SiCl₃N(CH₃)₂* on tetragonal MoSi₂(110) (Mo/Si termination) / rev-vdW-DF2 / zero-point energy change on adsorption: -0.01 eV / net Bader charge on the adsorbate: -0.85 e / work function change on adsorption (one adsorbate per 1.25 nm²): 0.24 eV / highest harmonic wavenumber of the adsorbate: 3013 cm-1
gas-phase silylation Ir(acac)(CO)2 + SiH2Cl2 → Ir(SiHCl2)(CO)2 + Hacac, Hacac: acetylacetone (enol), acac: acetylacetonate / PW6B95-D3(BJ)//ωB97X-D3(BJ) (remark: not checked against measurements) / transition-state enthalpy at 298 K (relative to the separated reactants, singlet path, step 1 of 2): 50.3 kJ/mol
a-HfO₂/a-SiO₂ stack (model 2), O atom (bonded to 3 Hf at 1.99 to 2.12 Å; 1.2 Å into the amorphous HfO2 from the interface) in a stack / r2SCAN ΔSCF on HSE06 geometries (remark: atoms' shifts narrowly missed their lab check; one small model of the interface) / core-level O 1s binding-energy shift (relative to the mean line inside the amorphous HfO2): 0.08 eV
TiSi2 in Fddd, 0.2 at.% excess Ti, with a the shortest axis and c the longest / RPBE + transition-state theory with r2SCAN vibrations (remark: the same calculation in r2SCAN missed its lab check on diffusion in compounds; leaves out a mechanism that could be faster; a lower path may exist) / Arrhenius activation energy at 300 °C of the net-transport (not tracer) diffusivity of Ti (along b): 3.24 eV / log10 of the net-transport (not tracer) diffusivity of Ti in cm²/s at 100 °C (along b): -44.8 / log10 of the net-transport (not tracer) diffusivity of Ti in cm²/s at 300 °C (along b): -29.6 / log10 of the net-transport (not tracer) diffusivity of Ti in cm²/s at 400 °C (along b): -25.3
cyclo-CCCHCHCH adsorbed on the Al/Ni-terminated NiAl(110) surface / rev-vdW-DF2 / shortest bond from adsorbate C to surface Ni: 1.99 Å / shortest bond from adsorbate C to surface Al: 2.04 Å / longest C-C bond length within the adsorbate: 1.53 Å / C-H bond length within the adsorbate: 1.09 Å
oxygen vacancy near the a-Al₂O₃/β-Ga₂O₃(2̄01) interface, 5.4 Å into the amorphous Al2O3 from interface 2, at a site bonded to 3 Al / DFT (r2SCAN) (remark: one site in one model; one charge is only metastable; not converged with the cell's size; a lower structure may be missing; the same calculation in HSE06 missed its lab check) / transition level above valence band of β-Ga2O3 (+2/+1): 3.70 eV / transition level above valence band of β-Ga2O3 (+2/0): 3.33 eV
gas-phase dissociative ionization e⁻ + Ru(C2Me2)(CO)3 → Ru(C2Me2)(CO)2 + CO⁺ + 2 e⁻, C2Me2: 2-butyne / r2SCAN-D4//ωB97X-D3(BJ) (remark: not checked against measurements) / thermochemical threshold energy at 0 K: 15.49 eV
amorphous phase of In-Ga-Zn-O with 1:3:2 cation stoichiometry, O atom (bonded to 1 In, 1 Ga and 2 Zn; 3.42 Å from the defect) at interstitial H (charge -1; as a hydroxyl; nearest metals Zn at 2.4 Å, In at 2.7 Å, In at 2.8 Å, Ga at 2.8 Å and Ga at 3.0 Å) / DFT (r2SCAN) (remark: not checked against measurements; a learned potential made the glass; it may ionize in a larger cell; metals trap two of the electrons, and in HSE06 such forms are almost never as stable as charge +1; without the cell's charged background, about 0.2 eV higher per unit of positive charge; with the core hole its sign may differ) / initial-state O 1s binding-energy shift (relative to its element's mean in the defect-free film): 0.09 eV / initial-state O 1s binding-energy shift (relative to the same atom without the defect): -0.05 eV
bare, unpassivated (0001) surface of the α polymorph of Al₂O₃, Si atom (in C3H9Si; bonded to 3 C, and to O of the surface) of the adsorbed product of the step SiMe3Cl → SiMe3* + Cl*, coverage 0.73 per nm² / r2SCAN ΔSCF on r2SCAN+rVV10 geometries (remark: its lab check passed, but had no case like this; the product may have lower forms) / core-level Si 2p3/2 binding energy (from the vacuum level of the adsorbate-free surface, calibrated to one measured line): 105.92 eV
monoclinic HfO2 in P21/c, Ti on Hf's site next to a vacancy of O, charge +1, spin 1/2, on the O site with 3 Hf at a mean 2.08 Å, about C1 symmetry, nucleus: O with 1 Ti at 2.02 Å and 3 Hf at 2.14 to 2.23 Å, 2.02 Å from the atom with the most spin / r2SCAN on HSE06 geometries (remark: in a test radical the isotropic part was over 25% off the all-electron value) / isotropic ¹⁷O hyperfine coupling a: -4.39 MHz / axial ¹⁷O hyperfine coupling b (A∥ = a + 2b): -2.93 MHz
Si₅₂N₅₆H₁₆ supercell representing Si-rich amorphous SiN:H with 13 at% H, one H2O molecule, at one cell's lowest site, centred 2.38 Å from the nearest atom of the undisturbed glass, closest contact H to N 2.06 Å / PBE0-D3(BJ) on r2SCAN+rVV10 geometries (remark: not checked against measurements; the glass is a bond-switching model; for the intact gas, which may also react with the glass) / solution energy (from the free gas, negative if bound): -0.47 eV
Ru in P6₃/mmc, step along [-12-10] on the (10-10) surface, unreconstructed, terrace ending in a close pair of planes, one layer high, from the vicinal (40-41) surface with terraces 16.9 Å wide, lowest-energy edge termination in PBEsol, whose least coordinated atom is Ru with 8 neighbours / LDA on rescaled PBEsol geometries (remark: the same calculation in r2SCAN+rVV10 missed its lab check) / step formation energy per period: 274 meV / step formation energy per length: 102.4 meV/Å
OSiO adsorbate on Ni-terminated δ-Ni₂Si(100) (lattice axes b < a < c) / rev-vdW-DF2 (remark: this method missed its lab check) / formation energy (against H2O(g), SiH4(g) and H2(g)): -1.80 eV
product complex for the gas-phase ligand-exchange reaction Ni(CH₂CHCH₂)₂ + SiH₂Cl₂ → Ni(CH₂CHCH₂)Cl + SiH₂ClCH₂CHCH₂, singlet / PBE0-D3(BJ)//ωB97X-D3(BJ) (remark: not checked against measurements) / enthalpy at 298 K relative to the separated reactants: -33.4 kJ/mol
gaseous InH(NMe2)2, name: bis(dimethylamido)hydridoindium / ωB97M-V//ωB97X-D3(BJ) (remark: not checked against measurements) / vertical ionization energy: 7.60 eV / adiabatic ionization energy: 7.14 eV / adiabatic electron affinity: 0.58 eV / anion vertical detachment energy: 1.63 eV
Si in Fd3̄m, ordered alloy with B on 1 of 32 Si sites, neutral Si31B cell of symmetry I-43m, in tension along [111], other stresses relaxed / DFT (r2SCAN) / transverse strain (along [1-10], at 15% tensile strain): -1.7 % / transverse strain (along [1-10], at 16.2% tensile strain): -1.8 % / transverse strain (along [1-10], at 16.9% tensile strain): -1.8 %
neutral He atom interacting with a neutral Hf atom in vacuum, lowest electronic state found, relative to the separate atoms / scalar-relativistic Hartree-Fock (remark: not checked against measurements) / interaction energy (0.1 Å apart): 8955.3 eV / interaction energy (0.125 Å apart): 6133.5 eV / interaction energy (0.15 Å apart): 4397.9 eV / interaction energy (0.2 Å apart): 2445.0 eV / interaction energy (0.25 Å apart): 1476.6 eV / interaction energy (0.3 Å apart): 957.9 eV
transition state in the aqueous cleavage of the Zn-O bond of Zn(OH)(H2O)2-OGa(OH)2(H2O) (a cluster model of an oxide of In, Ga, Zn or Sn, such as IGZO or ITO) by OH⁻, 3 further explicit waters, etchant at 1 mol/L, hydrolysis; at this point: Zn-O breaks / ωB97M-V/SMD//B3LYP-D4 / intrinsic atomic orbital charge on the central Zn: 1.54 e / intrinsic atomic orbital charge on the leaving O: -0.96 e
Ba-alloyed SrTiO₃ perovskite with 3 Ba on the Sr sublattice per 4 formula units, lowest arrangement found, (110) film at 0% biaxial strain, space group Pm, pseudocubic axes a ≤ b, single domain at 0 K and fixed strain / DFT-LDA (remark: the same calculation in r2SCAN+rVV10 missed its lab check; for one orientation of the dopants; seems to include a switch that may be irreversible; the cell is polar, so this may be a frozen ferroelectric's response; r2SCAN+rVV10 missed a lab check of how strain shifts anatase's soft mode; omits the quantum motion that keeps real SrTiO3 non-polar) / polarization induced by 1 MV/cm (normal to the film, in the softer sense): 48.80 μC/cm² / energy density stored at 1 MV/cm (normal to the film, in the softer sense): 4.31 J/cm³
InP in F4̄3m, ordered alloy with C on 1 of 8 P sites, neutral In8P7C cell of symmetry F-43m, in tension along [111], other stresses relaxed / DFT (r2SCAN) / strain energy (at 15% tensile strain): 154.5 meV/atom / strain energy (at 16.2% tensile strain): 176.3 meV/atom / strain energy (at 17.5% tensile strain): 196.9 meV/atom
bare, unpassivated amorphous InGaZnO₄, C atom (bonded to 2 H and 2 C) of intact adsorbed (3-dimethylaminopropyl)dimethylindium, coverage 0.86 per nm² / r2SCAN+rVV10 (remark: one small patch, and a learned potential made the glass; partly dissociated, with a bond stretched by over 18%; at best metastable, as a reacted form is lower) / shortest bond length C-H: 1.09 Å / longest bond length C-H: 1.10 Å / shortest bond length C-C: 1.52 Å / longest bond length C-C: 1.53 Å / height above the adsorbate-free surface's top heavy atom: 0.7 Å
the gas-phase reaction AlH(CH3)Br → AlH(CH3) + Br / a collision-limit estimate on PBE0-D3(BJ) with Lindemann falloff (remark: not checked against measurements) / log10 of an upper bound on the rate constant in s⁻¹ (300 °C, in 100 Pa of N2): -22.6
[Cr(OH)₂(H₂O)₃](aq), square pyramidal, quintet / B3LYP-D4/C-PCM with no outer waters / O-H bond length of the most positive H: 0.971 Å / zero-point energy: 251.2 kJ/mol / coordination number of Cr: 5
ZrO₂:Y,Ga (P21/c monoclinic), Y on 3.12% and Ga on 3.12% of cation sites, compensating vacancies on 1.56% of O sites, stress-free, one quasi-random Zr30YGaO63 cell / DFT (PBEsol) (remark: not checked against measurements) / energy relative to the polar Pca21 phase: -45.8 meV per formula unit